Simulation summary

ordered Hf$_{0.5}$Zr$_{0.5}$O$_2$ (Pc), substitutional scandium impurity at the hafnium site complexed with a substitutional carbon impurity at the oxygen site, polar orthorhombic phase, Hf and Zr in alternate (001) planes, charge +2, spin 1/2, on the O site with 1 Hf and 2 Zr at a mean 2.11 Å, about C1 symmetry, nucleus: Zr with 6 O at 2.02 to 2.35 Å and 1 C at 2.22 Å, 2.22 Å from the atom with the most spin
functional: hybrid DFT (HSE06)
quadrupole coupling eQVzz/h of ⁹¹Zr: 70.3 MHz
field-gradient asymmetry η: 0.83
net spin on the atom (in its Voronoi cell): 0.100 electrons
net s spin on the atom (in its PAW sphere): 0.009 electrons
net p spin on the atom (in its PAW sphere): 0.004 electrons
net d spin on the atom (in its PAW sphere): 0.076 electrons

monoclinic ZrO$_2$ (P2$_1$/c), substitutional scandium impurity at the zirconium site complexed with a substitutional niobium impurity at the zirconium site, charge +1, spin 1/2, about C1 symmetry, nucleus: Zr with 7 O at 2.06 to 2.26 Å, 2.26 Å from the atom with the most spin
functional: DD-PBE0 on HSE06 geometries
remark: a lower, rearranged state exists
quadrupole coupling eQVzz/h of ⁹¹Zr: -31.6 MHz
net spin on the atom (in its Voronoi cell): -0.013 electrons